Computed values

When the etch step *SnBr + HBr(g) → *SnBr-Br + H (on 1 O) (HBr splitting its H-Br bond; once the site has reacted with 1 HBr) on bare rutile SnO2(110) (1.29 nm² cell) is calculated with r2SCAN+rVV10 (remark: not checked against measurements; other bonds change too; sensitive to the slab's thickness; the product isn't quite the equation's), the reaction energy from separated reactants to product is -0.59 eV.
We ran r2SCAN+rVV10//rev-vdW-DF2 on the reaction dmap* → CH3N(CH3)CH2C(CH3)O* + H* on Al-terminated NiAl(100) (dmap: 1-dimethylamino-2-propoxide) (remark: not checked against measurements) and found that its reaction energy for separately adsorbed reactants and products is -0.31 eV.
We ran RPBE//rev-vdW-DF2 on CNH* → CN* + H* on Al/Cu-terminated θ-CuAl₂(101) (remark: not checked against measurements) and found that its reaction energy for separately adsorbed reactants and products is -0.30 eV.
We ran RPBE//rev-vdW-DF2 on the reaction Al(CH3CH(CH2)CH3)(MeCp)* → Al(CH3CH(CH2)CH3)* + (MeCp)* on Al-terminated D023-ZrAl3(110) (remark: this method puts whole depositions too far uphill) and found that its reaction energy for separately adsorbed reactants and products is -0.43 eV.
When CH₂CHCO(ads) → CHCHCO(ads) + H(ads) on the Ni(111) surface is calculated with RPBE//rev-vdW-DF2 (remark: not checked against measurements), the reaction energy for separately adsorbed reactants and products is -0.09 eV.
We ran optB88-vdW//rev-vdW-DF2 on the reaction H2O* → OH* + H* on Ru(10-15) precovered with 1.8 (Cp) per nm² (1.69 nm² cell) (remark: not checked against measurements) and found that its reaction energy for separately adsorbed reactants and products is -1.00 eV.
We ran RPBE//rev-vdW-DF2 on the splitting of adsorbed CHOH into adsorbed COH and one hydrogen adatom on the silicon-terminated (210) face of HfSi (axis lengths b < c < a) (remark: not checked against measurements) and found that its reaction energy for separately adsorbed reactants and products is 0.52 eV.
We ran r2SCAN on r2SCAN+rVV10 geometries on the reaction Si-Si + CH3OH → Si-OCH3 + H-Si of one molecule with one Si-Si bond in amorphous Si₄₀C₄₄H₆₀ (SiC:H, [H] = 42 at.%) (for a typical Si–Si bond of 2.47 Å, with 3 C and 1 Si neighbors on the attacked atom and 3 C and 1 Si on the leaving atom, whose other bonds make angles of 101°, 110° and 119° with this bond) (remark: the same calculation in r2SCAN+rVV10 missed its lab check on reaction energies; the glass is a bond-switching model) and found that its net reaction energy E_rxn (reference: molecule in vacuum and empty glass matrix, negative values favorable) is 0.82 eV.
When the reaction O-SiHCl2* + O → O-SiCl2* + OH (hydrogen abstraction by a radical; following O-H* + SiHCl3 → O-SiHCl2* + HCl; the grafted Si is bonded to one O of the surface) on α-cristobalite SiO2(101) with 4.9 single silanols per nm² (1.63 nm² cell) is calculated with RPBE//r2SCAN+rVV10 (remark: not checked against measurements), the reaction energy from separated reactants to separated products at the most favorable site found is -0.74 eV.
When the reaction La-O + H2S → La-SH + H-O of one molecule with one La-O bond in a-La₂Si₂O₇ (averaged over 2 representative bonds) is calculated with r2SCAN on r2SCAN+rVV10 geometries (remark: the same calculation in r2SCAN+rVV10 missed its lab check on reaction energies; a learned potential made the glass; the search is unsure in glasses with a metal; at some sites the attacked bond doesn't fully break), the net reaction energy E_rxn (reference: molecule in vacuum and empty glass matrix, negative values favorable) is 1.41 eV.
We ran r2SCAN+rVV10//rev-vdW-DF2 on the reaction H2* → 2 H* on Si-terminated IrSi(011) (axes b < a < c) precovered with 12.7 H per nm² (simulation cell of 1.57 nm² in the surface plane) (remark: not checked against measurements) and found that its reaction energy for separately adsorbed reactants and products is -0.65 eV.
When the surface reaction CH₃CH₂OH_ads → CH₂CH₂OH_ads + H_ads on Mo(110) with 10.7 × 10¹⁴ cm⁻² of preadsorbed O (simulation cell of 1.12 nm² in the surface plane) is calculated with RPBE//rev-vdW-DF2 (remark: not checked against measurements; the layer rearranges into a lower form than its reference; the layer has a lower arrangement that the search missed), the reaction energy for separately adsorbed reactants and products is 0.53 eV.
We ran r2SCAN+rVV10 on the reaction WF6 → WF5* + F* (dissociative adsorption) on W(110) with a 0.5 ML p(2×1) O overlayer in threefold hollow sites (1.13 nm² slab cell) (remark: not checked against measurements; a structure isn't fully relaxed) and found that its reaction energy relative to the separated reactants is -0.92 eV.
We ran r2SCAN+rVV10 on the reaction B-O + HBr → B-Br + H-O of one molecule with one B-O bond in BPSG (Si₂₈B₆P₄O₇₅ model, Si:B:P = 14:3:2) (one bond selected for low product energy, r = 1.35 Å, CN(attacked B) = 3 O, CN(leaving O) = 1 B + 1 Si, angle at the leaving atom 134°) (remark: this method missed its lab check on reaction energies; the glass is a bond-switching model; the attacked bond doesn't fully break) and found that its net reaction energy E_rxn (reference: molecule in vacuum and empty glass matrix, negative values favorable) is -0.33 eV.
We ran rev-vdW-DF2//r2SCAN+rVV10 on the reaction F* + H* → HF(g) (recombinative desorption) at the two atoms of one dimer (Ge-F and Ge-H) on otherwise H-passivated Ge(001)-2×1 surface (2.56 nm² slab cell) (remark: not checked against measurements) and found that its overall reaction energy, products separated is 1.39 eV, its ΔEr to the adsorbed product state, prior to desorption is 1.16 eV and its energy cost of desorbing the gaseous product from the surface is 0.22 eV.
We ran RPBE//rev-vdW-DF2 on CH₂CO(ads) → CH₂C(ads) + O(ads) on the Ir(100) surface (remark: not checked against measurements) and found that its reaction energy for separately adsorbed reactants and products is 0.14 eV.
We ran optB88-vdW//rev-vdW-DF2 on F atom transfer from adsorbed Al(CH₃)₂F to the Al-terminated Ni₂Al₃(101̄1) surface, leaving Al(CH₃)₂* (remark: this method puts whole depositions too far uphill) and found that its reaction energy for separately adsorbed reactants and products is 0.24 eV.
We ran r2SCAN+rVV10 on the reaction In-O + NH3 → In-NH2 + H-O of one molecule with one In-O bond in a-In₂O₃ (averaged over 3 representative bonds) (remark: this method missed its lab check on reaction energies; a learned potential made the glass; the search is unsure in glasses with a metal; at some sites the attacked bond doesn't fully break; at some sites it includes a lasting rearrangement of the glass) and found that its net reaction energy E_rxn (reference: molecule in vacuum and empty glass matrix, negative values favorable) is 1.72 eV.
When the reaction hfac* + O* → CF3C(O)CC(CF3)O* + OH* on Rh(100) (hfac: hexafluoroacetylacetonate) is calculated with rev-vdW-DF2 (remark: not checked against measurements), the reaction energy for separately adsorbed reactants and products is -0.29 eV.
When the reaction [CH3][N]1[SiH]2[N]([CH3])[C]12[CH3]* → cyclo[C(CH3)N(CH3)SiHN(CH3)]* on Ni/Si-terminated NiSi(010) (axes b < a < c) is calculated with optB88-vdW//rev-vdW-DF2 (remark: not checked against measurements; a pose with a barely broken bond is lower), the reaction energy for separately adsorbed reactants and products is -0.09 eV.
We ran RPBE//r2SCAN+rVV10 on the reaction SiH3* → SiH2* + H* (decomposition of an adsorbed fragment; the group's H moves to a surface Ga atom that is three or more bonds from its site, and its Si atom bonds to a surface N atom that is two bonds from its site) at two bonded surface atoms (Ga-H and N-SiH3) on otherwise clean GaN(101̄0) surface (1.32 nm² slab cell) (remark: not checked against measurements) and found that its reaction energy (negative = exothermic) is 0.59 eV and its reaction energy to the product at the most stable site found is -0.56 eV.
We ran rev-vdW-DF2 on r2SCAN+rVV10 geometries on the reaction Si-O + NH3 → Si-NH2 + H-O of one molecule with one Si-O bond in a-TiSi₂O₆ (attack on Si bonded to 4 O, cleaving one typical 1.61 Å bond to O that bridges 2 Si at 134°) (remark: the same calculation in r2SCAN+rVV10 missed its lab check on reaction energies; a learned potential made the glass; other bonds change too; the search is unsure in glasses with a metal; the attacked bond doesn't fully break; counted from a lower form of the glass) and found that its net reaction energy E_rxn (reference: molecule in vacuum and empty glass matrix, negative values favorable) is 0.86 eV.
When the reaction Si-O + CH3OH → Si-OCH3 + H-O of one molecule with one Si-O bond in H-free amorphous silicon oxycarbide with 9 at.% C (Si₄₂C₁₀O₆₄ model) (minimum from a search over such bonds) is calculated with r2SCAN+rVV10 (remark: this method missed its lab check on reaction energies; the glass is a bond-switching model), the net reaction energy E_rxn (reference: molecule in vacuum and empty glass matrix, negative values favorable) is -1.79 eV.
When Ti(CH₃CH(CH₃)O)4* → Ti(CH₃CH(CH₃)O)3* + CH₃CH(CH₃)O* on the Si/Ti-terminated Ti₅Si₃(0001) surface is calculated with rev-vdW-DF2 (remark: this method puts whole depositions too far uphill; the program warned about an electronic state), the reaction energy for separately adsorbed reactants and products is -1.67 eV.